initially clean asymmetric-dimer Si(100)-p(2×2) with F added to a coverage of 8.5 × 10¹⁴ atoms/cm², recoil ejection of F from the surface, individual trajectory of fluorine recoiling perpendicularly outward from the very top of the slab, initial kinetic energy 6.833 eV, 1 F–Si bond to the surface, 0 K, 1.18 nm² cell; r²SCAN molecular dynamics; kinetic energy of the fluorine atom's motion normal to the surface at 6.78 fs into the trajectory: 5.10 eV; kinetic energy of the fluorine atom's motion normal to the surface at 15.08 fs into the trajectory: 3.11 eV; kinetic energy of the fluorine atom's motion normal to the surface at 25.89 fs into the trajectory: 1.74 eV; kinetic energy of the fluorine atom's motion normal to the surface at 37.49 fs into the trajectory: 1.11 eV; kinetic energy of the fluorine atom's motion normal to the surface at 54.84 fs into the trajectory: 0.74 eV; kinetic energy of the fluorine atom's motion normal to the surface at 74.4 fs into the trajectory: 0.58 eV